Ba$_2$Y$_2$LiAg$_3$ (I4mm, no. 107) was studied in LDA, where its volume equals 26.1 A^3/atom.
Rb$_2$AuCl (Cmcm, no. 63) was studied in PET-MAD-S 1.6 (machine-learned potential) (remark: without LO-TO splitting), where its highest optical phonon frequency at Γ equals 153 cm-1.
Sn2PAs (R3m) was studied in PBEsol, where its volume equals 31.2 A^3/atom.
Within MACE-MPA-0 (machine-learned potential), Sb$_2$O$_2$Te (I4/mmm, no. 139) is found to have a lowest q = 0 optical phonon frequency ν$_{opt}$ (minus sign if imaginary) of -73.64 cm-1.
Ca$_4$Co$_4$BCSi$_2$ (C2/m, no. 12) was studied in HISS, where its volume equals 17.0 A^3/atom.
Within PBEsol, PbZn$_4$Te$_2$Se$_3$ (Cm, no. 8) is found to have a ΔE$_f$ of -0.45 eV per atom.
Within PET-OMat-S (machine-learned potential), Ta5V3W2Ru2 (I4mm) is found to have a shear modulus (VRH average) of 81.69 GPa, a Young's modulus (Voigt–Reuss–Hill average) of 218.2 GPa, a highest phonon frequency at q = 0 for the cell used in the calculation of 274.6 cm-1, an enthalpy of mixing ΔH$_{mix}$ from the P4/mmm end members Ta$_4$WRu and V$_4$WRu of 39.48 meV atom⁻¹, a Poisson's ratio (Voigt–Reuss–Hill average) of 0.335 and an isotropic aggregate V$_P$ of 4.829 km/s.
Within r2SCAN, Ba$_2$Cu$_3$AgO$_4$ (C2/m, no. 12) (P = 3 GPa) is found to have a calculated min. direct gap of 1.906 eV.